a (001)-oriented Fr₂SnI₄ surface [I4/mmm] (film thickness 9.6 Å) was studied in HSE12s, where its electron affinity equals 3.10 eV.

Within DFT-HSE06, a Mg substitutional on Zn (Mg_Zn) (next to 2 Cu and 10 Zn) in CuZn₈ [I4/mmm] (1-in-24 replacement) is found to have an energy of substitution of -0.10 eV.

Within HISS, Cu₂AgSn₃Sb₃ [R3] is found to have a calculated energy band gap of 0.00 eV.

Within DFT-r2SCAN, CoBiS₂ [C2/m] is found to have a Debye temperature from elastic wave velocities of 260.1 K.

An Ag substitutional on Sn (Ag_Sn) (site 1 of 3) in Sn₅HgSe₆ [C2/m] (1-in-15 replacement) was studied in DFT-HSE06, where its electronic DOS in a window of about ±0.4 eV centered on the Fermi energy equals 0.202 states/eV per atom.

A (110)-oriented slab of ScPtAgIn (~12 Å thick, outermost Ag replaced by Au) was studied in DFT-PBEsol, where its work function φ equals 4.27 eV.

a (100)-oriented V₂Pd surface [P4/nmm] (film thickness 5.9 Å) was studied in DFT-PBEsol, where its magnetic moment equals 0.40 Bohr magnetons per atom.

Within r2SCAN+SOC, a (112̄0)-oriented Pd₂AsTe surface [P6̄m2] (film thickness 9.9 Å) is found to have a work function φ of 4.88 eV.